{"compound": "a single Fe adatom on Au(111)", "method": "DFT-PBEsol", "remark": "the same calculation in r2SCAN+rVV10 missed its lab check on barriers", "surface migration energy by the hopping mechanism, easiest direction [eV]": 0.117}
{"compound": "isolated Ta adatom on Cu(111) under 3% biaxial tensile strain", "method": "r²SCAN+rVV10", "remark": "not checked against measurements", "surface migration energy by the hopping mechanism, easiest direction [eV]": 0.051}